{"formula": "C11H7Co2N3O7", "sg": "P-1", "xc": "r2SCAN+rVV10", "bulk modulus K [GPa]": 42}
{"formula": "RbMn(NO2)3", "sg": "R3", "xc": "r2SCAN+U", "maximum local spin magnetic moment μ_spin within a sphere [μB]": 4.38}
{"formula": "Al7BN8", "sg": "Cm", "xc": "r²SCAN", "m_h* along a [m_e]": 0.54, "hole effective mass along [010] [m_e]": 3.5, "out-of-plane hole effective mass (⊥ ab) [m_e]": 3.6}
{"formula": "CsYScI6", "sg": "C2", "xc": "r2SCAN+rVV10 shifted to the HSE06 gap", "computed absorption edge offset above E_g [eV]": 0.35, "direct-transition absorption onset at α = 10 × 10⁴ cm⁻¹ [eV]": 1.98, "linear absorption coefficient (direct transitions, 589 nm) [per μm]": 2.5, "maximum theoretical PV efficiency for a 0.5-micrometer-thick absorber (direct absorption only) [%]": 17.3}
{"formula": "BaV(PO4)2", "sg": "C2/m", "xc": "r2SCAN+U", "bulk modulus K [GPa]": 69}
{"formula": "MgZr4InN2", "sg": "P-6m2", "xc": "r²SCAN", "Zr–N nearest-neighbor distance [angstrom]": 2.26, "Zr–In nearest-neighbor distance [angstrom]": 3.13, "Mg–Zr nearest-neighbor distance [angstrom]": 3.24}
{"formula": "SrNi2Rh", "sg": "R-3m", "xc": "r²SCAN", "mean Bader charge on strontium atoms [e]": 1.38, "mean Bader charge on nickel atoms [e]": -0.31, "mean Bader charge on rhodium atoms [e]": -0.76}
{"formula": "Mn2HfSnO6", "sg": "R3", "xc": "r2SCAN+U", "DOS effective mass m_d* of the conduction band [m_e]": 0.23, "effective conduction band density of states (300 K) [per cm³]": 2.7e+18, "spacing of the two lowest conduction bands in the spin channel of the CBM [eV]": 1.89, "energy separation to the opposite-spin conduction band minimum [eV]": 0.17, "m_h* [m_e]": 6.2, "hole density-of-states effective mass [m_e]": 6.7}
{"formula": "LaAu9Bi2", "sg": "R-3m", "xc": "r²SCAN", "Bi quadrupolar coupling constant C_Q (absolute value) [MHz]": 138, "highest zero-field quadrupole resonance frequency of the Bi nuclei [MHz]": 23.0}
{"formula": "VFe6Al5", "sg": "C2/m", "xc": "r²SCAN", "modulus of rigidity [GPa]": 101, "E [GPa]": 233, "Poisson ratio": 0.15, "volumetric mass density [g/cm3]": 5.93, "K [GPa]": 109, "A^U": 0.39}
{"formula": "Sc5Al2Bi", "sg": "I4/mcm", "xc": "r²SCAN", "E_f [eV atom⁻¹]": -0.48}
{"formula": "Sc4CoNi2Au", "sg": "R-3m", "xc": "r²SCAN", "DOS(E_F) [per eV per atom]": 0.52}
{"formula": "Na2Sn(BO3)2", "sg": "R-3", "xc": "r²SCAN", "O quadrupolar coupling constant C_Q (absolute value) [MHz]": 5.01, "highest zero-field quadrupole resonance frequency of the O nuclei [MHz]": 1.33}
{"formula": "Ca2NiC2", "sg": "C2/c", "xc": "r²SCAN", "Ca 3d partial density of states at the Fermi level per eV per Ca atom": 0.56, "Ni 3d partial density of states at the Fermi level per eV per Ni atom": 0.27, "C 2p partial density of states at the Fermi level per eV per C atom": 0.22}
{"formula": "YNbB3", "sg": "P21/m", "xc": "r²SCAN", "Bader volume averaged over Y sites [Å³]": 15.0, "Bader volume averaged over Nb sites [Å³]": 14.4, "Bader volume averaged over B sites [Å³]": 10.5}
{"formula": "NiVO(PO4)2", "sg": "Pnma", "xc": "r2SCAN+U", "computed electronic band gap [eV]": 0.32}